First-principles data

| compound | symmetry | case | theory | remark | result |
|---|---|---|---|---|---|
| the reaction H2* + F* → HF* + H* on Mo/Si-terminated tetragonal MoSi2(110) | - | - | harmonic transition-state theory on r2SCAN+rVV10//rev-vdW-DF2 | the same calculation in rev-vdW-DF2 missed its lab check on barriers | 200 °C forward rate constant per site at unit coverages, log10(k/s⁻¹) -0.3; 300 °C forward rate constant per site at unit coverages, log10(k/s⁻¹) 1.9; 400 °C forward rate constant per site at unit coverages, log10(k/s⁻¹) 3.4; base-10 logarithm of the per-site reverse rate constant in s⁻¹ at 300 °C and unit coverages 10.9 |
| gas-phase reaction MoO2Br2 + SiH3NHSiH3 → MoO2(N(SiH3)2)Br + HBr | - | second reactant: a molecular model of an imide bridge; surface modeled: silicon nitride | PW6B95-D3(BJ)//ωB97X-D3(BJ) | not checked against measurements | ΔH‡(298 K) relative to separated reactants on the singlet surface 66.6 kJ mol⁻¹ |
| W(110) with 3.5 Cl per nm² on its terrace | - | etch step *WO2Cl + *Cl → WO2Cl2(g) (the W is an adatom, and takes Cl from the terrace), 1.13 nm² cell | r2SCAN+rVV10 | - | change in zero-point energy from initial state to transition state -0.01 eV; ZPE correction to ΔEr to the separated products -0.02 eV |
| β-Ga2O3 | C2/m | Al on Ga's site next to interstitial O, charge -1, spin 1/2, on the Ga site with 6 O at a mean 2.00 Å, about C1 symmetry, nucleus: O with 1 Al at 1.81 Å and 2 Ga at 1.88 to 1.93 Å, 2.12 Å from the atom with the most spin | HSE06 | this charge is never the stable one | smallest-magnitude principal value of the ¹⁷O hyperfine tensor -25.7 MHz; ¹⁷O principal hyperfine coupling constant (middle by magnitude) -26.7 MHz; principal component of A(¹⁷O) with the largest absolute value -120 MHz; core correction A1c to the ¹⁷O Fermi-contact hyperfine coupling 25.9 MHz |
| the gas-phase dissociative electron attachment e⁻ + GaH3(CO) → GaH2(CO) + H⁻ | - | - | CCSD(T)//ωB97X-D3(BJ) | not checked against measurements | thermodynamic threshold energy at 0 K 2.58 eV |
| diamond cubic Si | Fd-3m | Te on Si's site next to interstitial H, charge +1, C3v symmetry, local vibrational mode: the highest of 2, mainly a stretch of Si-H | r2SCAN | - | ν_harm 1946 cm^-1; harmonic frequency calculated in the 64-atom host supercell with one k-point 1915 cm^-1; harmonic LVM frequency ω after D-for-H substitution at the defect 1395 cm^-1; wavenumber ν̃ in the harmonic approximation (Si-30 replacing one Si-28 atom 1.52 Å away from the defect's H) 1944 cm^-1 |
| the reaction CH2NH2* → CH2* + NH2* on Mo/N-terminated β-Mo2N(001) | - | - | r2SCAN+rVV10//rev-vdW-DF2 | not checked against measurements; the program warned about an electronic state | reaction energy with each species adsorbed separately -0.60 eV |
| the reaction PF3* → PF2* + F* on Al/Ni-terminated NiAl(110) | - | - | rev-vdW-DF2 | - | TS P···F distance (bond cleavage) 2.39 Å; magnitude of the imaginary vibrational wavenumber at the saddle point, slab kept rigid 154 cm^-1; q_Bader(ads) at the TS -0.78 e; ΔZPE‡ (forward) -0.06 eV |
| amorphous Al2O3 with 7.2 OH per nm² | - | reaction O-H* + Ru(cymene)(chd) → O-Ru(chd)(cymene·H)* (Ru(cymene)(chd) = (1,3-cyclohexadiene)(p-cymene)ruthenium), 1.11 nm² cell, gas at 10 Pa | transition-state theory on r2SCAN+rVV10 | this method missed its lab check on sticking probabilities; a lower path may exist; an approximate top, which may be no true saddle; crowded by its periodic images; includes a surface proton's move; one patch of a glass that a learned potential made; the slab has a lower form | log10 of the pre-exponential factor for the reaction from the adsorbed state in s⁻¹ at 250 °C 12.3; log10 of the forward rate constant from the adsorbed state (s⁻¹) at 250 °C -7.6 |
| an adlayer of HCOO on Ru(0001) | - | 1.02 nm² cell | RPBE//rev-vdW-DF2 | - | adlayer formation energy per adsorbate at 9.8 nm⁻², from H2O(g), CH4(g) and H2(g) 2.39 eV |
| baddeleyite-type HfO2 | - | Ta interstitial defect (Ta_i), net spin 0 μB at charge +1 and 1 μB at charge 0 | r2SCAN | the host also self-traps holes; from an extrapolated curve; such barriers missed their lab check, and real ones can be far lower | Marcus barrier for hole capture in charge state 0 2.05 eV |
| V_O with 2 Al replacing 2 adjacent Hf near the a-HfO2/a-In2O3 interface | - | 0.0 Å into the amorphous HfO2 from interface 1 | TASK | one site in one model; shallow levels aren't counted; the defect moves or rebonds away from this site; a nearby site is lower; a lower state of another sort isn't counted | thermodynamically stable charge state with EF at the valence band maximum of amorphous In2O3 2 e; equilibrium charge state at EF = EC in a-In2O3 0.00 e |
| a C dangling bond (backed by three C, a C on a Si site of the top layer) with added Cl near the interface of SiO2 on the polar faces of 4H-SiC (model 4) | - | 1.1 Å into the 4H-SiC from interface 1, the Si face, (0001), of 4H-SiC against SiO2 | r2SCAN | one site in one model; the site was built around H, so may be tight; a lower structure may be missing; not checked against measurements | passivation energy (negative if exothermic) relative to molecular Cl2, for EF at the 4H-SiC mid-gap -1.26 eV; passivation reaction energy (negative if exothermic) from HCl, releasing 1/2 H2 (Fermi level at mid-gap of 4H-SiC) -0.30 eV |
| Zn and Mo co-doped wurtzite AlN (6.25% and 2.08% of cation sites, respectively) | - | stress-free, one quasi-random Al44Zn3MoN48 cell | PBEsol | the same calculation in r2SCAN+rVV10 missed its lab check | εxx^∞ (x ⊥ c) 4.93; high-frequency relative permittivity ε∞ along c 5.33 |
| asymmetric Σ3 (77-5)/(-1 -1 11) tilt boundary about [1-10] in rock-salt-structured MgO | - | - | r2SCAN | not checked against measurements; a lower structure may exist | specific grain boundary energy 2.560 J m⁻²; GB excess volume per unit area 0.85 Å |
| reaction SiF* → F* + Si* on Si-terminated MnP-type RhSi(011) (axes b < a < c) | - | - | harmonic transition-state theory on r2SCAN+rVV10//rev-vdW-DF2 | the same calculation in rev-vdW-DF2 missed its lab check on barriers | log₁₀ of the forward rate constant kf (s⁻¹) at 200 °C 4.4; log₁₀ of the forward rate constant kf (s⁻¹) at 300 °C 5.9; log₁₀ of the forward rate constant kf (s⁻¹) at 400 °C 6.9; base-10 logarithm of the per-site reverse rate constant in s⁻¹ at 300 °C and unit coverages 3.0 |